First-principles data

Compound; Space group; Method; Remark; Highest optical phonon frequency at Γ [cm-1]
Sr₃O(O₂)₂; I4/mmm, tetragonal; r2SCAN; without LO-TO splitting; 959
RbTh₂PdAs₃; P6̄m2, hexagonal; r2SCAN+rVV10; without LO-TO splitting; 209
NbO₂(ClO₂); P2₁, monoclinic; r2SCAN+rVV10; without LO-TO splitting; 930
NaLiO₂; P6₃/mmc, hexagonal; r2SCAN; without LO-TO splitting; 874
RbNaZn₂P₂; Pmma, orthorhombic; r2SCAN; without LO-TO splitting; 358
PbGe₂Br₃Cl₃; P3, trigonal; r2SCAN+rVV10; without LO-TO splitting; 286
CsBrF2; P4/mmm; HSE06; without LO-TO splitting; 487
Li₄ScTeBr₅; C2/m, monoclinic; r2SCAN; without LO-TO splitting; 306
LiZnI7; P1; r2SCAN; without LO-TO splitting; 255
scheelite-type potassium tetraoxotechnetate(VII); I4₁/a, tetragonal; r2SCAN; without LO-TO splitting; 950
AgIrO₂; R3̄m, rhombohedral; r2SCAN+rVV10; without LO-TO splitting; 620
Ho₅O₇Cl; R3̄m, rhombohedral; r2SCAN+D4; without LO-TO splitting; 563
α-sodium azide; -; HSE06; without LO-TO splitting; 2230
K₂HfO₃; P6₃/mcm, hexagonal; r2SCAN+rVV10; without LO-TO splitting; 645
pyrochlore Hg₂Nb₂O₇; -; r2SCAN; without LO-TO splitting; 872
LaMgO(BO₃); Pnma, orthorhombic; HSE06; without LO-TO splitting; 1377